Calculated properties

Q: What does DD-PBE0 give for interstitial O in amorphous InGaZnO4 (cooled at 270 K/ps) (at a site where it rests at charge 0 as a peroxide ion, with O bonded to Ga at 2.10 Å, In at 2.19 Å, Ga at 2.28 Å, and O bonded to In at 2.22 Å, In at 2.24 Å) (remark: a learned potential made the glass; not checked against measurements, and a related check on crystals missed; a single hole may be bound too weakly; one site in one model; includes a lasting rearrangement of the glass)?
A: The transition level below conduction band (0/-1) is 1.34 eV, the transition level below conduction band (-1/-2) is 1.80 eV, the transition level above valence band (0/-1) is 2.23 eV and the transition level above valence band (-1/-2) is 1.78 eV.